DFT results

gas-phase dissociative ionization e⁻ + Al(NMe2)3 → Al(NMe2)2⁺ + NMe2 + 2 e⁻ | r2SCAN-D4//ωB97X-D3(BJ) (remark: not checked against measurements) | thermochemical threshold energy at 0 K 10.06 eV
the gas-phase dissociative ionization e⁻ + HfCpCl → HfCp⁺ + Cl + 2 e⁻ | r2SCAN-D4//ωB97X-D3(BJ) (remark: not checked against measurements; a ground state's spin is unsure) | thermochemical threshold energy at 0 K 11.48 eV
gas-phase dissociative ionization e⁻ + SiCl3(NMe2) → SiCl3⁺ + NMe2 + 2 e⁻ | B2GP-PLYP-D3(BJ)//ωB97X-D3(BJ) (remark: not checked against measurements) | thermochemical threshold energy at 0 K 11.99 eV
electron-induced heterolytic cleavage CoCl(OH) → Co(OH)⁺ + Cl⁻ in the gas phase | B2GP-PLYP-D3(BJ)//ωB97X-D3(BJ) (remark: not checked against measurements) | thermochemical threshold energy at 0 K 8.93 eV
the gas-phase ion-pair formation e⁻ + SiBr → Si⁺ + Br⁻ + e⁻ | B2GP-PLYP-D3(BJ)//ωB97X-D3(BJ) (remark: not checked against measurements) | thermochemical threshold energy at 0 K 8.47 eV
PH(OH) + H⁻ channel of DEA to gaseous PH2(OH) | B2GP-PLYP-D3(BJ)//ωB97X-D3(BJ) (remark: not checked against measurements) | thermochemical threshold energy at 0 K 2.64 eV
the gas-phase dissociative ionization e⁻ + Mo(iPrCp)2H → Mo(iPrCp)2⁺ + H + 2 e⁻ | B2GP-PLYP-D3(BJ)//ωB97X-D3(BJ) (remark: not checked against measurements) | thermochemical threshold energy at 0 K 8.37 eV
electron-impact cracking of SiHF2I gas to SiHFI⁺ + F + 2e⁻ | r2SCAN-D4//ωB97X-D3(BJ) (remark: not checked against measurements) | thermochemical threshold energy at 0 K 14.36 eV
TiH + H⁻ channel of DEA to gaseous TiH2 | PBE0-D3(BJ)//ωB97X-D3(BJ) (remark: not checked against measurements) | thermochemical threshold energy at 0 K 1.96 eV
EI fragmentation CuI + e⁻ → I⁺ + Cu + 2e⁻ in the gas phase | PBE0-D3(BJ)//ωB97X-D3(BJ) (remark: not checked against measurements; includes a large, rough spin-orbit shift) | thermochemical threshold energy at 0 K 13.11 eV
the gas-phase dissociative electron attachment e⁻ + Mn(MeCp)(CO)2 → Mn(CO)2 + MeCp⁻ | r2SCAN-D4//ωB97X-D3(BJ) (remark: not checked against measurements; a ground state's spin is unsure) | thermochemical threshold energy at 0 K 1.97 eV
gas-phase ion-pair formation e⁻ + i-C3F7CN → CF3CF(CF2)CN⁺ + F⁻ + e⁻, parent molecule: heptafluoroisobutyronitrile | r2SCAN-D4//ωB97X-D3(BJ) (remark: not checked against measurements) | thermochemical threshold energy at 0 K 11.09 eV
the gas-phase ion-pair formation e⁻ + SiMe3(NHMe) → SiMe2(NHMe)⁺ + CH3⁻ + e⁻ | PBE0-D3(BJ)//ωB97X-D3(BJ) (remark: not checked against measurements) | thermochemical threshold energy at 0 K 9.36 eV
SiClI2 + Cl⁻ channel of DEA to gaseous SiCl2I2 | ωB97M-V//ωB97X-D3(BJ) (remark: not checked against measurements) | thermochemical threshold energy at 0 K 0.89 eV
the gas-phase dissociative ionization e⁻ + AlH3(AsH3) → AlH3 + AsH3⁺ + 2 e⁻ | B2GP-PLYP-D3(BJ)//ωB97X-D3(BJ) (remark: not checked against measurements) | thermochemical threshold energy at 0 K 10.12 eV
dissociative (e,2e) reaction of gas-phase MoFCl leading to neutral MoF and the Cl⁺ ion | ωB97M-V//ωB97X-D3(BJ) (remark: not checked against measurements) | thermochemical threshold energy at 0 K 17.08 eV
gas-phase electron-impact dissociative ionization GaCl(OH2) + e⁻ → H2O⁺ + GaCl + 2e⁻ | CCSD(T)//ωB97X-D3(BJ) (remark: not checked against measurements) | thermochemical threshold energy at 0 K 12.81 eV
dissociative (e,2e) reaction of gas-phase SrI2 leading to neutral SrI and the I⁺ ion | B2GP-PLYP-D3(BJ)//ωB97X-D3(BJ) (remark: not checked against measurements) | thermochemical threshold energy at 0 K 13.83 eV
the gas-phase dissociative electron attachment e⁻ + tBu-amd → CH3CNC(CH3)3⁻ + NtBu, parent molecule: the neutral radical of the N,N'-di-tert-butylacetamidinato ligand | B2GP-PLYP-D3(BJ)//ωB97X-D3(BJ) (remark: not checked against measurements) | thermochemical threshold energy at 0 K 2.43 eV
gas-phase dissociative ionization e⁻ + SiF3(NEt2) → SiF2(NEt2) + F⁺ + 2 e⁻ | ωB97M-V//ωB97X-D3(BJ) (remark: not checked against measurements) | thermochemical threshold energy at 0 K 24.45 eV
the gas-phase dissociative ionization e⁻ + Nb(OEt)5 → Nb(OEt)4 + OEt⁺ (rearranged) + 2 e⁻ | B2GP-PLYP-D3(BJ)//ωB97X-D3(BJ) (remark: not checked against measurements) | thermochemical threshold energy at 0 K 10.33 eV
gas-phase dissociative ionization e⁻ + Ti(OiPr)3 → Ti(OiPr)2 + OiPr⁺ (rearranged) + 2 e⁻ | B2GP-PLYP-D3(BJ)//ωB97X-D3(BJ) (remark: not checked against measurements) | thermochemical threshold energy at 0 K 10.36 eV
the gas-phase ion-pair formation e⁻ + HOF → OF⁻ + H⁺ + e⁻ | B2GP-PLYP-D3(BJ)//ωB97X-D3(BJ) (remark: not checked against measurements) | thermochemical threshold energy at 0 K 15.46 eV
the gas-phase dissociative electron attachment e⁻ + SiBr2I2 → SiBr2I⁻ + I | ωB97M-V//ωB97X-D3(BJ) (remark: not checked against measurements) | thermochemical threshold energy at 0 K -0.38 eV